First-principles data

Formula & Space group & System & Functional & Remark & Result \\
\hline
a rearranged form of hydroxylated tetragonal SrTiO3(001), SrO-ended, with OH that bridge two Sr and lattice OH, after adsorbing 5.0 HCl per nm² & - & 1.21 nm² cell & RPBE//r²SCAN+rVV10 & a rebuilt layer, which a real surface needn't reach & ΔE_vac vs. the unmodified surface (referenced to the potential deep in the slab) 1.48 eV \\
the reaction cyclo[C(CH3)(SiI3)CHCHCHCH]* → cyclo[C(CH3)(SiI2)CHCHCHCH]* + I* on Si-terminated HfSi(210) (axes b < c < a) & - & - & rev-vdW-DF2 & this method missed its lab check; an adsorbate has partly split; the barrier may be too low, as DFT didn't follow the whole path; it probably has a faster way to split & activation energy (E_a) relative to the adsorbed reactant state 0.02 eV \\
Cl_Si at the NiSi₂(111)/3C-SiC(111) coincidence interface with Si termination on both sides & - & most stable site, one solute atom per 1.13 nm², matched at 9:13 surface cells, rotated by 13.9°, SiC strained by 2.9% and 2.9% & r²SCAN & an idealized interface, with no sites tried inside the SiC & nearest Si neighbor distance of the Cl solute 2.11 Å; nearest Ni neighbor distance of the Cl solute 2.26 Å; nearest C neighbor distance of the Cl solute 2.84 Å; Bader charge of solute Cl -0.80 e; Hirshfeld spin moment of the Cl solute 0.00 Bohr magnetons; Voronoi atomic volume of segregated Cl 16.7 Å³ \\
rutile SnO2 & P42/mnm & Mg on Sn's site, charge -1, 1 unpaired electron, no free-carrier scattering, 1e20 defects/cm³, averaged over directions & PBEsol (partly with r²SCAN force constants) + T-matrix and Boltzmann transport & the same calculation in r2SCAN missed its lab check on dopants that give free carriers; the defect's scattering is probably a little low; leaves out scattering by the defect's spin or reorientation; the change in the bonds probably reaches beyond the atoms calculated; sensitive to a small gap between the defect's levels & κ_lat at 300 K with the defect modeled as a pure force-constant perturbation 26.0 W/mK \\